DFT results

crystal, case, theory, remark, result
O2 adsorbed on Ir(111) precovered with 1.9 (MeCp) per nm², 1.61 nm² cell, r2SCAN+rVV10//rev-vdW-DF2, the same calculation in rev-vdW-DF2 missed its lab check on clean surfaces, ΔE_ads (negative for stable adsorption) -1.71 eV
NH on am-SiO2 with a surface OH concentration of 4.1×10¹⁴ cm⁻², "coverage 0.69 per nm², intact", r2SCAN+rVV10, "this method missed its lab check; one small patch, and a learned potential made the glass; the surface is metastable, as it has a lower form; at best metastable, as a reacted form is lower in r2SCAN+rVV10", binding energy to the surface (negative if bound) -0.38 eV
"SiH4 adsorbed on hydroxylated m-HfO2(-111), 2.3 terminal + 2.3 bridging OH nm⁻²", "coverage 0.76 per nm², intact", ωB97M-V//r2SCAN+rVV10, not checked against measurements, binding energy to the surface (negative if bound) -0.48 eV
H2S adsorbed on β-Si3N4(0001) with 6.0 OH and 6.0 NH per nm², "coverage 0.67 per nm², intact", RPA@PBEsol//r2SCAN+rVV10, "not checked against measurements; the surface is metastable, as it has a lower form", binding energy to the surface (negative if bound) -0.23 eV
"EtI adsorbed on Si(100)-(2×1), with one H on each dimer atom", "coverage 0.85 per nm², intact", ωB97M-V//r2SCAN+rVV10, not checked against measurements, binding energy to the surface (negative if bound) -0.39 eV
"AlMe2(OiPr) adsorbed on fluorinated α-Al2O3(0001), with 15.3 bridging F per nm²", "coverage 0.73 per nm², intact", RPBE-D3//r2SCAN+rVV10, "not checked against measurements; counts from the monomer, though the vapour can be largely dimers", binding energy to the surface (negative if bound) -0.47 eV
"N2 on θ = 0.25 ML O (hcp hollows, 2×2) on Ru(0001)", "coverage 0.99 per nm², intact", rev-vdW-DF2, not checked against measurements, binding energy to the surface (negative if bound) -0.85 eV
"ClF3 adsorbed on fluorinated rutile TiO2(110), with 5.2 terminal F and 5.2 bridging F per nm²", "coverage 0.87 per nm², intact", rev-vdW-DF2//r2SCAN+rVV10, "not checked against measurements; depends on the slab's thickness; the surface is metastable, as it has a lower form", binding energy to the surface (negative if bound) -0.23 eV
MoOF3 adsorbed on Mo(110) already carrying 10.7 O adatoms per square nanometre, 1.12 nm² cell, r2SCAN+rVV10//rev-vdW-DF2, "the same calculation in rev-vdW-DF2 missed its lab check on clean surfaces; the layer rearranges into a higher form than its reference, and a lower one may exist; the layer has a lower arrangement that the search missed", "ΔE_ads (negative for stable adsorption) -2.98 eV; change in adsorbate binding energy from the clean surface (positive = weakened, negative = strengthened) 1.57 eV"